Calculated properties

Formula	Case	Method	Shortest bond length between an F atom of the adsorbate and an Zr atom of the surface [angstrom]	Shortest bond length between an C atom of the adsorbate and an Zr atom of the surface [angstrom]	Shortest bond length between an C atom of the adsorbate and an O atom of the surface [angstrom]	Maximum change in C–F bond length upon adsorption [angstrom]
CF$_{2}$ adsorbate on monoclinic ZrO$_{2}$(001) bearing 7.5 bridging F per nm² from fluorination	associative (non-dissociative) adsorption at 0.93 nm⁻²	r²SCAN+rVV10	2.36	2.24	1.38	0.182